First-principles data

Within DFT-PBEsol, calcium zinc nitride (Ca2ZnN2) (I4/mmm) (+1.6% biaxial strain in the (001) plane, other dimensions held) is found to have an average nearest-neighbor distance ⟨dNN⟩ of 2.043 Å, a shortest Zn nearest-neighbour distance of 1.827 Å and a largest Zn–ligand distance in the first coordination shell of 1.827 Å. Ta2CSi (Pmm2) (on the lattice of W2CSi) was studied in DFT-r2SCAN, where its average nearest-neighbor distance ⟨dNN⟩ equals 2.286 Å and its mean first-shell distance at the Ta site equals 2.196 Å.